[B3LYP-D4/C-PCM with no outer waters] aqueous [Fe(C3H2O4)2(H2O)2]⁻, octahedral, sextet, ligand bound by 4 carboxyl O; ligand, in any protonation state: malonate: bond distance d(O–H) for the H with the most positive atomic charge = 0.972 Å, zero-point energy = 414.6 kJ mol⁻¹, number of atoms coordinated to Fe = 6
[B3LYP-D4/C-PCM with no outer waters] In(OH)(H₂O)₅²⁺ (aq), S = 0 state in an octahedral environment: bond distance d(O–H) for the H with the most positive atomic charge = 0.973 Å, zero-point energy = 356.5 kJ mol⁻¹, number of atoms coordinated to In = 6
[B3LYP-D4/C-PCM with no outer waters] aqueous [Zr(C3H2O4)2(H2O)4], square antiprismatic, singlet, ligand bound by 4 carboxyl O; ligand, in any protonation state: malonate: bond distance d(O–H) for the H with the most positive atomic charge = 0.972 Å, zero-point energy = 546.1 kJ mol⁻¹, number of atoms coordinated to Zr = 8
[B3LYP-D4/C-PCM with no outer waters] [Ru(NH₃)(H₂O)₅]3+ cation in aqueous media, doublet state, octahedral geometry: bond distance d(O–H) for the H with the most positive atomic charge = 0.975 Å, zero-point energy = 444.2 kJ mol⁻¹, number of atoms coordinated to Ru = 6